Computed values

Ru4PdGa5 (P4/mmm) | DFT (r2SCAN) | saturation magnetisation μ_0M_s: 0.032 T | spin polarization at the Fermi level: -13 %
LaZn11Ge (C2/m) | DFT (r2SCAN) | interband contribution to ε_2 at 3 eV: 14 | interband contribution to ε_2 at 5 eV: 5.0